DFT results

According to GFN1-xTB (tight binding), a neutral sulfur vacancy (site 4 of 4) in trigonal Pt1 S1 Se1 (space group P3m1) (simulation box of 36 atoms) has an electronic DOS in a window of about ±0.4 eV centered on the Fermi energy of 0.358 states/eV per atom.